Computed values

tetragonal VMn2Co [P4/mmm] / DFT-r2SCAN / mean imaginary part of the interband dielectric function from 800 to 2500 nm: 29
monoclinic NiSbTe3 [C2/m] / r²SCAN+rVV10 / mean imaginary part of the interband dielectric function from 800 to 2500 nm: 38
monoclinic Ca7Si3N2 [P2/m] / DFT-r2SCAN / mean imaginary part of the interband dielectric function from 800 to 2500 nm: 5.1
Ni2RhPt3 [P4/mmm] / DFT-r2SCAN / mean imaginary part of the interband dielectric function from 800 to 2500 nm: 51
rhombohedral Y4P3 [R-3m] / r²SCAN+rVV10 / mean imaginary part of the interband dielectric function from 800 to 2500 nm: 19
TiTaMo4 [Cmmm] / DFT-r2SCAN / mean imaginary part of the interband dielectric function from 800 to 2500 nm: 40
orthorhombic HfMnFe [Imma] / DFT-r2SCAN / mean imaginary part of the interband dielectric function from 800 to 2500 nm: 37
orthorhombic Pd3Pt3In2 [Pmmm] / DFT-r2SCAN / mean imaginary part of the interband dielectric function from 800 to 2500 nm: 32
Sr8AsP5 [I-4] / r²SCAN+rVV10 / mean imaginary part of the interband dielectric function from 800 to 2500 nm: 6.7
hexagonal ScRh3Ge2 [P6_3/mmc] / DFT-r2SCAN / mean imaginary part of the interband dielectric function from 800 to 2500 nm: 21
orthorhombic VMoB4 [Immm] / DFT-r2SCAN / mean imaginary part of the interband dielectric function from 800 to 2500 nm: 57
orthorhombic ScZr3Ir4 [Pmmm] / DFT-r2SCAN / mean imaginary part of the interband dielectric function from 800 to 2500 nm: 25
trigonal Y2Cu2SnGe [P3m1] / DFT-r2SCAN / mean imaginary part of the interband dielectric function from 800 to 2500 nm: 13
orthorhombic Pd6CuZn5 [Cmmm] / DFT-r2SCAN / mean imaginary part of the interband dielectric function from 800 to 2500 nm: 15
Mg2Pd4Pt3 [C2/m] / DFT-r2SCAN / mean imaginary part of the interband dielectric function from 800 to 2500 nm: 47
tetragonal WRh5Pt2 [I4/mmm] / DFT-r2SCAN / mean imaginary part of the interband dielectric function from 800 to 2500 nm: 96
tetragonal TaV4Ru5 [P4/mmm] / DFT-r2SCAN / mean imaginary part of the interband dielectric function from 800 to 2500 nm: 43
hexagonal Nb3InBi5 [P6/mmm] / r²SCAN+rVV10 / mean imaginary part of the interband dielectric function from 800 to 2500 nm: 30
orthorhombic Ag3Au3In2 [Pmmm] / DFT-r2SCAN / mean imaginary part of the interband dielectric function from 800 to 2500 nm: 27
hexagonal LaPdP [P6_3/mmc] / DFT-r2SCAN / mean imaginary part of the interband dielectric function from 800 to 2500 nm: 4.9
monoclinic Sc4Ga2S [C2/m] / DFT-r2SCAN / mean imaginary part of the interband dielectric function from 800 to 2500 nm: 29
orthorhombic PdPt5Zn2 [Pbam] / DFT-r2SCAN / mean imaginary part of the interband dielectric function from 800 to 2500 nm: 39
tetragonal Sc2Rh4Ir2C [I4/mmm] / DFT-r2SCAN / mean imaginary part of the interband dielectric function from 800 to 2500 nm: 32
ZrTi3N4 [Pm-3m] / DFT-r2SCAN / mean imaginary part of the interband dielectric function from 800 to 2500 nm: 5.1
Zr2NbZn [P4/mmm] / DFT-r2SCAN / mean imaginary part of the interband dielectric function from 800 to 2500 nm: 39
Sc5Pt4Si6 [Immm] / DFT-r2SCAN / mean imaginary part of the interband dielectric function from 800 to 2500 nm: 22
hexagonal ZrSb [P6_3/mmc] / r²SCAN+rVV10 / mean imaginary part of the interband dielectric function from 800 to 2500 nm: 23
tetragonal ScTiZn2 [P4/mmm] / DFT-r2SCAN / mean imaginary part of the interband dielectric function from 800 to 2500 nm: 21
tetragonal ScRuIr2B [P4/mmm] / DFT-r2SCAN / mean imaginary part of the interband dielectric function from 800 to 2500 nm: 17
YScMgCo [P4mm] / DFT-r2SCAN / mean imaginary part of the interband dielectric function from 800 to 2500 nm: 33
Zr3Zn2 [C2/m] / DFT-r2SCAN / mean imaginary part of the interband dielectric function from 800 to 2500 nm: 41
hexagonal YMgPd2As2 [P6_3/mmc] / DFT-r2SCAN / mean imaginary part of the interband dielectric function from 800 to 2500 nm: 12